DFT (r2SCAN) run on WIr (P4/mmm) finished: bulk modulus = 362 GPa